DFT results

LDA run on 1L NbOClBr (NbOI2 prototype) with alternating Cl and Br bridges and Cl-bridged metal dimers, uniform polarization reversal at fixed lattice (remark: not checked against measurements) finished: Eb for polarization reversal = 0.51 meV per 8-atom cell